* BaSeO3 (space group Pnma): r2SCAN shifted to the HSE06 gap refractive index at 589 nm (along a) 1.81, refractive index at 589 nm (along b) 1.88, refractive index at 589 nm (along c) 1.86
* K2CeYS4 (space group P2/m): r2SCAN+rVV10 shifted to the HSE06 gap refractive index at 589 nm (perpendicular to the ab plane) 1.99, refractive index at 589 nm (along b) 2.09, refractive index at 589 nm (along a) 2.09
* Gd2SiI2 (space group P-3m1): r2SCAN+rVV10 shifted to the HSE06 gap refractive index at 589 nm (across c) 1.76, refractive index at 589 nm (along c) 3.36
* Ce(SeO3)2 (space group P21/c): r2SCAN shifted to the HSE06 gap refractive index at 589 nm (nearly perpendicular to the ab plane) 2.24, refractive index at 589 nm (at 4° from a) 2.31, refractive index at 589 nm (along b) 2.35
* Li2(BF4)F (space group I41/amd): r2SCAN shifted to the HSE06 gap refractive index at 589 nm (across c) 1.35, refractive index at 589 nm (along c) 1.34
* Tm6WO12 (space group R-3): r2SCAN shifted to the HSE06 gap refractive index at 589 nm (across c) 2.07, refractive index at 589 nm (along c) 2.03
* bismuth oxysulphide (space group I4/mmm): r2SCAN shifted to the HSE06 gap with spin–orbit coupling refractive index at 589 nm (across c) 4.30, refractive index at 589 nm (along c) 3.45
* BaGa2HfCl8 (space group P2/m): r2SCAN+rVV10 shifted to the HSE06 gap refractive index at 589 nm (at 26° from a) 1.90, refractive index at 589 nm (along b) 2.01, refractive index at 589 nm (at 46° from c) 2.08
* Rb3La3CeS8 (space group R-3m): r2SCAN+rVV10 shifted to the HSE06 gap refractive index at 589 nm (across c) 2.30, refractive index at 589 nm (along c) 2.07
* Sr2TiVO6 (space group C2/m): r2SCAN+U shifted to the HSE06 gap refractive index at 589 nm (perpendicular to the ab plane) 2.47, refractive index at 589 nm (along b) 2.51, refractive index at 589 nm (along a) 2.69
* CHKN4O (space group P21/c): r2SCAN+rVV10 shifted to the HSE06 gap refractive index at 589 nm (at 38° from c) 1.46, refractive index at 589 nm (along b) 1.78, refractive index at 589 nm (at 51° from a) 1.79
* C11H17ClO3Pd (space group P-1): r2SCAN+rVV10 shifted to the HSE06 gap refractive index at 589 nm (at 37° from a) 1.66, refractive index at 589 nm (at 30° from b) 1.76, refractive index at 589 nm (at 44° from c) 1.79
* NaCoF3 (space group Cmcm): r2SCAN+U shifted to the HSE06 gap refractive index at 589 nm (along a) 1.49, refractive index at 589 nm (along b) 1.48, refractive index at 589 nm (along c) 1.49; vs experimental value: NaCoF3 (Pnma): refractive index = 1.455 (at 589 nm)
* Ag3Sc3HfTe8 (space group R-3m): r2SCAN+rVV10 shifted to the HSE06 gap refractive index at 589 nm (across c) 4.70, refractive index at 589 nm (along c) 4.11
* Na2CaZn2S4 (space group C2/m): r2SCAN shifted to the HSE06 gap refractive index at 589 nm (at 19° from c) 2.12, refractive index at 589 nm (along b) 2.18, refractive index at 589 nm (at 50° from a) 2.20
* Na2LiAlSb2 (space group Ibam): r2SCAN+rVV10 shifted to the HSE06 gap refractive index at 589 nm (along a) 3.67, refractive index at 589 nm (along b) 3.40, refractive index at 589 nm (along c) 3.81
* Cd5(AsO4)3Cl (space group P63/m): r2SCAN shifted to the HSE06 gap refractive index at 589 nm (across c) 1.92, refractive index at 589 nm (along c) 1.90
* CaLaCoO4 (space group I4mm): r2SCAN+U shifted to the HSE06 gap refractive index at 589 nm (across c) 2.28, refractive index at 589 nm (along c) 2.34
* Sr2MnBr6 (space group P21/c): r2SCAN+U+rVV10 shifted to the HSE06 gap refractive index at 589 nm (along a) 1.91, refractive index at 589 nm (perpendicular to the ab plane) 1.92, refractive index at 589 nm (along b) 1.93
* Ti4Sn(PO4)6 (space group R-3): r2SCAN shifted to the HSE06 gap refractive index at 589 nm (across c) 1.93, refractive index at 589 nm (along c) 1.99
* NaPb2SbBr8 (space group P2/m): r2SCAN shifted to the HSE06 gap with spin–orbit coupling refractive index at 589 nm (along b) 2.45, refractive index at 589 nm (at 16° from a) 2.55, refractive index at 589 nm (at 17° from c) 2.56
* Np2O5Cl4 (space group P-1): r2SCAN shifted to the HSE06 gap with spin–orbit coupling refractive index at 589 nm (at 35° from a) 2.05, refractive index at 589 nm (at 17° from c) 2.73, refractive index at 589 nm (at 48° from b) 3.21
* KFe2O4(O2) (space group P-1): r2SCAN+U shifted to the HSE06 gap refractive index at 589 nm (at 15° from a) 3.20, refractive index at 589 nm (at 46° from c) 3.45, refractive index at 589 nm (at 44° from b) 4.50
* MgSnP14 (space group Pnma): r2SCAN shifted to the HSE06 gap refractive index at 589 nm (along a) 3.11, refractive index at 589 nm (along b) 3.63, refractive index at 589 nm (along c) 3.31
* Li4ZnTeO6 (space group C2): r2SCAN shifted to the HSE06 gap refractive index at 589 nm (nearly perpendicular to the ab plane) 1.81, refractive index at 589 nm (along b) 1.83, refractive index at 589 nm (at 4° from a) 1.83
* Li2SrIrF8 (space group P-1): r2SCAN shifted to the HSE06 gap refractive index at 589 nm (at 55° from b) 1.51, refractive index at 589 nm (at 27° from c) 1.57, refractive index at 589 nm (at 36° from a) 1.58
* C36H34CoN2O6 (space group P-1): r2SCAN+rVV10 shifted to the HSE06 gap refractive index at 589 nm (at 26° from b) 1.63, refractive index at 589 nm (at 53° from c) 1.88, refractive index at 589 nm (at 38° from c) 2.04
* BaCu2P2S6 (space group P-1): r2SCAN shifted to the HSE06 gap refractive index at 589 nm (at 8° from c) 2.30, refractive index at 589 nm (at 12° from a) 2.54, refractive index at 589 nm (at 43° from b) 2.59
* SrNi2(AsO4)2·2H2O (space group C2/m): r2SCAN+U shifted to the HSE06 gap refractive index at 589 nm (along b) 1.77, refractive index at 589 nm (at 27° from a) 1.78, refractive index at 589 nm (at 52° from c) 1.81
* Sc2PuCl6 (space group C2/m): r2SCAN+rVV10 shifted to the HSE06 gap refractive index at 589 nm (along b) 0.74, refractive index at 589 nm (at 54° from a) 2.15, refractive index at 589 nm (at 33° from c) 1.97
* SrCrReO6 (space group P312): r2SCAN+U shifted to the HSE06 gap refractive index at 589 nm (across c) 2.49, refractive index at 589 nm (along c) 2.20
* SrSAt (space group C2/m): r2SCAN shifted to the HSE06 gap with spin–orbit coupling refractive index at 589 nm (at 38° from a) 2.09, refractive index at 589 nm (along b) 2.10, refractive index at 589 nm (at 23° from c) 2.62